Computed values

compound  case  theory  remark  adsorption energy before reaction (negative if bound) [eV]  reaction energy (from the separated reactants to the separated products) [eV]  reaction energy (from the separated reactants to the adsorbed products, before desorption) [eV]  desorption energy of the gaseous product [eV]
α-cristobalite SiO2(101) with a single-silanol surface concentration of 4.9 × 10¹⁴ cm⁻²  reaction O-B(OMe)2* + H2O → O-B(OH)(OMe)* + MeOH (co-reactant's ligand exchange; following O-H* + B(OMe)3 → O-B(OMe)2* + MeOH; the grafted B is bonded to one O of the surface), 1.63 nm² cell  HSE06-D3(BJ)//r2SCAN+rVV10 with a CCSD(T) cluster correction  not checked against measurements  -0.74  0.34  -0.40  0.75